Simulation summary

DFT (r2SCAN) run on Sc4Cu3Ag (space group Pmmm) finished: calculated band gap E_g = 0.00 eV